compound & case & functional & remark & result \\
\hline
one copper atom incorporated on the rhodium sublattice of RhAl at 4.3 Å below the Al/Rh-terminated (110) face & - & RPBE on rescaled rev-vdW-DF2 geometries & the same calculation in rev-vdW-DF2 missed its lab check on pure metals & substitution energy (Cu taken from solid Cu, Rh returned to solid Rh) 1.95 eV \\
Rh_Co defect 0.7 Å beneath the Si-terminated (111) surface of CoSi$_{2}$ & - & RPBE on rescaled rev-vdW-DF2 geometries & the same calculation in rev-vdW-DF2 missed its lab check on pure metals; the thin clean slab is slightly more stable with its upper planes slid & substitution energy (Rh taken from solid Rh, Co returned to ferromagnetic solid Co) -0.38 eV; segregation energy (from the like site 3.8 Å deep, negative if this site is favored) -0.33 eV \\
dissociative electron attachment to gas-phase PH$_{3}$ yielding H⁻ and PH$_{2}$ & - & PBE0-D3(BJ)//ωB97X-D3(BJ) & not checked against measurements & thermochemical threshold energy at 0 K 2.78 eV \\
the fourth transition state in the aqueous cleavage of the Si-O bond of Si(OSiH3)2(OH)-OH (a cluster model of SiO2) by HF with H3O⁺ & 3 further explicit waters, etchant at 1 mol/L, its parts already together, associative path; at this point: H transfer & B3LYP-D4/C-PCM & - & Si-O distance (bond to the leaving group) 1.724 Å; magnitude of the imaginary frequency 461 cm-1 \\
the aqueous cleavage of the Si-O bond of SiF2-O in the ring SiF2O(SiH2O) (a cluster model of strained SiO2) by acid hydrolysis with H3O⁺ & 3 further explicit waters, etchant at 1 mol/L, associative path & PBE0-D3(BJ)/SMD//B3LYP-D4 & this method missed its lab check; in ωB97M-V/SMD it lies below a neighboring minimum, so is no barrier from that side; probably too high, as the hydronium must stay beside the bond & Gibbs energy of the second transition state relative to the separated reactants (Si-O breaks and 2 H transfers, 25 °C) -6.2 kJ/mol \\
NH$_{2}$/H-terminated Si(100)-(2×1) (one of each per dimer, all NH$_{2}$ on the same side of the dimer row) & reaction N-H* + MgCp2 → N-Mg(C5H5)* + CpH (first ligand exchange), in-plane supercell area of 1.18 nm² & RPBE//r²SCAN+rVV10 & not checked against measurements & reaction energy (from the separated reactants to the separated products) 0.14 eV; reaction energy (from the separated reactants to the adsorbed products, before desorption) 0.61 eV; desorption energy of the gaseous product -0.47 eV \\
the reaction SiBr2N(CH3)2* → SiBrN(CH3)2* + Br* on Si-terminated hexagonal MoSi2(10-11) & - & rev-vdW-DF2 & not checked against measurements; the surface itself rearranges & reaction energy (each species adsorbed separately) -0.79 eV \\
an adlayer of CH on Si/Ti-terminated Ti5Si3(0001) & 1.44 nm² cell & rev-vdW-DF2 & - & work function (2.1 per nm²) 4.29 eV; mean Bader charge per adsorbate (2.1 per nm²) -1.42 e \\